At the GFN1-xTB (tight binding) level, GeSi5C5Sn (No. 156) shows a volume per atom of 13 A^3/atom.

At the PBEsol level, Ti2CrN3 (No. 164) shows an E_f of -1.5 eV/atom.

According to rev-vdW-DF2, WMoS2Te2 (P-6m2) (+1.6% biaxial strain in the (10-10) plane, other dimensions held) has a strain energy per atom of 3.611 meV per atom and a mean in-plane stress (negative in compression) of 1.680 GPa.

At the LDA level, MgPbO2 (No. 99) (remark: doubtful: it includes the strain energy of another functional's geometry) shows an E_f of -1.9 eV/atom.

At the PBEsol level, YGaN2 (No. 166) shows a wavenumber of the lowest-lying optical phonon at the Brillouin zone centre (negative if imaginary) of 90.51 cm⁻¹, a mean high-frequency relative permittivity of 9.047 and a long-wavelength refractive index n_∞ averaged over polarisation directions of 3.008.

According to rev-vdW-DF2, ordered MoS0.5Te1.5 (No. 164) has a volume per atom of 23 A^3/atom.

At the PBE level, CdZn5O6 (No. 25) shows a hole conductivity effective mass (directional harmonic mean) of 0.237 m_0.

According to HSE06, CdO (No. 186) has a calculated lowest direct bandgap of 1.023 eV. Experiment gives CdO (rocksalt, Fm-3m) a smallest direct gap of 2.3 eV (optical band gap).

At the PBE level, a 2D form of PtPdS4 (biaxially strained in plane by -1.5%) shows an EA of 5.1 eV.

At the PBE+D3(BJ) level, ordered ZrS1.5Te0.5 (No. 156) shows a volume per atom of 23 A^3/atom.

According to PBEsol, Mg2SnGeN4 (Pc) (+2% biaxial strain in the (001) plane) has a conduction-band effective mass of 0.19 m_0.

At the PET-MAD-S 1.6 (machine-learned potential) level, GaBP2 (No. 115) (under biaxial strain of -1% in the (001) plane) shows a volume per atom of 15 A^3/atom.

At the HSE06 level, Hf2GeSiO8 (I-4m2) shows a calculated lowest direct bandgap of 6.785 eV.

According to PBE, InAlPAs (Pmm2) (+3% biaxial strain in the (001) plane) has a volume per atom of 25 A^3/atom.

According to PBE, cubic BaZrO3 (Pm-3m) (+1.5% biaxial strain in the (001) plane) has a wavenumber of the lowest-lying optical phonon at the Brillouin zone centre (negative if imaginary) of 71.35 cm⁻¹ and a mean high-frequency relative permittivity of 4.883. When unstrained BaZrO3 (Pm-3m) is measured, the electronic permittivity is 4.

According to MACE-MPA-0 (machine-learned potential), ScTi6Nb (No. 187) (under +4.5% shear between [1-100] and [0001]) has a strain energy per atom of 3.547 meV per atom and a shearing stress of 1.404 GPa.

According to PET-OMat-S (machine-learned potential), ordered Mg0.5Zn0.5O (No. 156) (under biaxial strain of -1% in the (0001) plane) (remark: without LO-TO splitting) has a highest optical phonon frequency at Γ of 525 cm⁻¹.

According to MS2, RuWCN (No. 25) has a magnetic moment of 0.1 μB per atom.

According to r2SCAN, ordered Mg0.5Zn0.5 (No. 194) (under biaxial strain of +2% in the (0001) plane) has an electronic DOS in a window of about ±0.4 eV centered on the Fermi energy of 0.278 states/eV per atom.

According to LDA, Sn (Pm-3m) has an electronic DOS in a window of about ±0.4 eV centered on the Fermi energy of 0.539 states/eV per atom.

At the LDA level, a 2D form of Ba2SnGeS4 shows an E_f of -1.2 eV/atom.

According to PET-OMAD-S (machine-learned potential), Ag3Cu3Sn2 (No. 6) (under biaxial strain of -2% in the (001) plane) has a volume per atom of 16 A^3/atom.

According to PBE, CdCuCo4O8 (No. 216) has a magnetic moment of 0.1 μB per atom.

According to MS2, AuAg (R-3m) has a volume per atom of 17 A^3/atom.

According to PBE, MgSb2O6 (No. 136) (+3% biaxial strain in (001), no Poisson relaxation) has a wavenumber of the lowest-lying optical phonon at the Brillouin zone centre (negative if imaginary) of 102.6 cm⁻¹.

According to MACE-MPA-0 (machine-learned potential), TiGeSiO6 (P2) (-3.6% uniaxial strain along [001]) has a strain energy per atom of 4.629 meV per atom and a longitudinal stress in uniaxial tension (+) or compression (−) of -2.384 GPa.

At the optB88-vdW level, VSi2 (I4/mmm) shows an electronic DOS in a window of about ±0.2 eV centered on the Fermi energy of 0.424 states/eV per atom and a mean Fermi velocity ⟨v_F⟩ of 4.895 10⁵ m/s.

According to PBE, PdNiSi2 (No. 11) (under biaxial strain of +0.75% in the (001) plane) has a calculated E_gap of 0.0 eV.

At the PBEsol level, CdSnO2 (No. 99) shows a ρ of 6.445 g/cm^3, a mean NN distance of 2.195 angstrom, a lattice parameter a of 3.913 angstrom, a c-axis lattice parameter of 4.426 angstrom and an average of the 4 shortest interatomic distances from the Cd site of 2.209 angstrom.

According to SevenNet-0 (machine-learned potential), Hf4GaAlC2 (P-6m2) has a polycrystalline shear modulus in the Voigt-Reuss-Hill approximation of 53.32 GPa, an aggregate Young's modulus Y (VRH) of 140.5 GPa, a single-crystal elastic constant C11 of 200.1 GPa, a single-crystal elastic constant C12 of 80.98 GPa, a single-crystal elastic constant C13 of 100.1 GPa and a single-crystal elastic constant C33 of 192.4 GPa.

At the PET-OMat-S (machine-learned potential) level, ZrAlN2 (P-3m1) (remark: without LO-TO splitting) shows a highest optical phonon frequency at Γ of 629 cm⁻¹.

At the PBE+D3 level, InAlPSb (No. 156) shows an E_f of -0.2 eV/atom.